Simulation summary

Compound	Symmetry	System	observed	Functional	Calculated bandgap [eV]
Ba4SbTe2Cl	I4/mmm	-	-	HISS+SOC	1.20
tetragonal ordered Nb₀.₅Ta₀.₅WMo₂	#123	-	-	HSE	0.00
In2BN2P	Imm2	-	-	PBEsol+D3	0.00
FePb	P6/mmm	-	-	PBEsol+DMFT	0.00
rhombohedral BiLaMg₂O₆	#148	-	-	mTASK	3.35
rhombohedral CuBaAs₂	#166	-	-	r2SCAN+SOC	0.00
hexagonal InMo₂C	#187	-	-	GGA-PBEsol	0.00
tetragonal NbSiBi	#129	-	-	optB88-vdW	0.00
rhombohedral ordered In₀.₂Al₀.₈P₀.₈As₀.₂	#160	+2% [11̄00] uniaxial strain	-	SCAN	1.46
monoclinic ordered In₀.₅Ga₀.₂₅Al₀.₂₅P₀.₇₅Sb₀.₂₅	#8	biaxially strained by +1% in the (001) plane	-	mBJ	1.01
monoclinic Hg₃K₆O	#12	at 2 gigapascals	-	HSE	0.00
BaSr3Pt2I2	Pm	-	-	GGA-PBEsol	0.00
triclinic RbCsHOCl	#1	biaxially strained by +0.75% in the (001) plane	-	evGW0@r2SCAN	6.02
NiAs-type magnesium selenide	-	biaxially strained by +1% in the (0001) plane	unstrained MgSe (zinc blende, F-43m): band gap 4.05 eV (300 K)	HSE12	3.61
tetragonal W₂Ti₂N₃	#139	-	-	HSEsol	0.00
tetragonal MgCaCs₂As₂	#115	-	-	r²SCAN	1.67